First-principles data

1. TaV2C2 (space group R-3m): RPA@r²SCAN formation energy from the elements -0.58 eV per atom
2. ScLiFr2Br2Cl4 (space group I4/mmm): r²SCAN+SOC formation energy from the elements -2.27 eV per atom
3. Ga4Si (space group I4/m): DFT-PBEsol formation energy from the elements 0.13 eV per atom
4. In2CuPd (space group P4/mmm): DFT-r2SCAN formation energy from the elements -0.24 eV per atom
5. Co2NiFeZr8 (space group P422): DFT-r2SCAN formation energy from the elements -0.15 eV per atom
6. Zn4Mg3S5Se2 (space group R3m): DFT (LDA) (remark: doubtful: it includes the strain energy of another functional's geometry) formation energy from the elements -1.04 eV per atom
7. Mg3SSeTe (space group Cm): r²SCAN+D4 (remark: doubtful: it includes the strain energy of another functional's geometry) formation energy from the elements -1.39 eV per atom
8. GaAlAg3Sr (space group P63/mmc): MACE-MPA-0 (machine-learned potential) formation energy from the elements -0.25 eV per atom
9. Al2In2N3Sb (space group Pm): SOGGA11 formation energy from the elements -0.15 eV per atom
10. Ga3B3As4Sb2 (space group P3m1): TM formation energy from the elements 0.17 eV per atom
11. Bi2Be2LiNa (space group P-3m1): optB86b-vdW formation energy from the elements -0.04 eV per atom
12. La2AuZnSi2 (space group P-6m2): DFT-r2SCAN formation energy from the elements -0.82 eV per atom
13. Ba6S5Te (space group C2/m): DFT (LDA) (remark: doubtful: it includes the strain energy of another functional's geometry) formation energy from the elements -2.11 eV per atom
14. LiNaZnS2 (space group C2/c): optPBE-vdW formation energy from the elements -1.13 eV per atom
15. MgCoMn3O8 (space group P63mc): DFT-PBEsol (remark: not the ground state) formation energy from the elements -1.75 eV per atom
16. PbSi2CGe2 (space group Imm2): r²SCAN+rVV10 (remark: doubtful: it includes the strain energy of another functional's geometry) formation energy from the elements 0.45 eV per atom
17. Mg4SiGeO8 (space group P3m1): PBEsol+D3(BJ) (remark: doubtful: it includes the strain energy of another functional's geometry) formation energy from the elements -2.62 eV per atom
18. HgLaAsO (space group P4/nmm): DFT-HSE06 formation energy from the elements -1.77 eV per atom
19. γ′-Co3Nb: WC formation energy from the elements -0.22 eV per atom; vs experiment: Co3Nb (phase not stated): formation enthalpy = -14.1 kcal/mol (298 K)
20. Al2In2NAs3 (space group Cm): DFT (LDA) formation energy from the elements -0.29 eV per atom
21. OsSc2Ca3 (space group P4/mmm): DFT-r2SCAN formation energy from the elements -0.11 eV per atom
22. TaLa2NaS6 (space group R3): AM05 (remark: doubtful: it includes the strain energy of another functional's geometry) formation energy from the elements -1.48 eV per atom
23. LaNiZn4 (space group P-6m2): MACE-MPA-0 (machine-learned potential) formation energy from the elements -0.34 eV per atom
24. SnMgK2S4 (space group I-42m): r²SCAN+D3(BJ)-ATM formation energy from the elements -1.32 eV per atom
25. In2Ti2N (space group R-3m): PET-MAD-S 1.6 (machine-learned potential) formation energy from the elements -0.99 eV per atom
26. CuKSe (space group Cmcm): PET-OMat-S (machine-learned potential) formation energy from the elements -0.66 eV per atom
27. Rh4As4SO3 (space group Cm): r²SCAN+D3(BJ)-ATM formation energy from the elements -0.85 eV per atom
28. La3GeTe2 (space group P-3m1): DFT-r2SCAN formation energy from the elements -1.62 eV per atom
29. ZrAgZn4 (space group F-43m): MACE-MPA-0 (machine-learned potential) formation energy from the elements -0.05 eV per atom
30. AlVO4 (space group Cmcm): DFT (LDA) (remark: doubtful: it includes the strain energy of another functional's geometry) formation energy from the elements -2.93 eV per atom
31. Nb2Ta3MoC3 (space group P3m1): MS2 (remark: doubtful: it includes the strain energy of another functional's geometry) formation energy from the elements -0.49 eV per atom
32. Zn2BeSe2Te (space group P3m1): PET-OMat-S (machine-learned potential) formation energy from the elements -0.62 eV per atom